We ran HSE06 on La on Hf's site next to P on Si's site in HfSiO4 [I41/amd] (in its lowest form at each charge) (remark: not checked against measurements) and found that its min eig(Pij), elastic dipole tensor, q = -2, EF − E_VBM = 0 (positive for expansion) is 29.1 eV, its intermediate principal value of the elastic dipole tensor (positive = expansive) for charge state -2, Fermi level at the VBM is 32.9 eV and its largest principal elastic dipole component, q = -2, Fermi level referenced to and set at the VBM (positive sign for lattice dilation) is 41.7 eV.
We ran DD-r2SCAN on N on O's site next to Zn on Sn's site in rutile SnO2 [P42/mnm] (in its lowest form at each charge) (remark: the supercell may bias an open shell's anisotropy; not checked against measurements) and found that its min eig(Pij), elastic dipole tensor, q = +2, EF − E_VBM = 0 (positive for expansion) is -1.3 eV, its intermediate principal value of the elastic dipole tensor (positive = expansive) for charge state +2, Fermi level at the VBM is 9.0 eV and its largest principal elastic dipole component, q = +2, Fermi level referenced to and set at the VBM (positive sign for lattice dilation) is 15.6 eV.
When a P–C defect pair (P_Si–C_Si) in 4H-carborundum (ground-state configuration in each charge state) is calculated with r2SCAN (remark: not checked against measurements), the min eig(Pij), elastic dipole tensor, q = -1, EF − E_VBM = 0 (positive for expansion) is -17.9 eV, the intermediate principal value of the elastic dipole tensor (positive = expansive) for charge state -1, Fermi level at the VBM is -14.4 eV and the largest principal elastic dipole component, q = -1, Fermi level referenced to and set at the VBM (positive sign for lattice dilation) is 3.7 eV.
When a Li–Zn defect pair (Li_i–Zn_Ga) in zinc-blende gallium monoarsenide [F-43m] (ground-state configuration in each charge state) is calculated with DD-r2SCAN, the minimum principal component of the elastic dipole tensor for q = 0 (positive = expansive) is 3.1 eV, the second-largest principal component of the elastic dipole tensor for charge state 0 (positive if the defect expands the lattice) is 3.2 eV and the largest eigenvalue of the defect force-dipole tensor at charge 0 (positive when the defect expands the lattice) is 3.4 eV.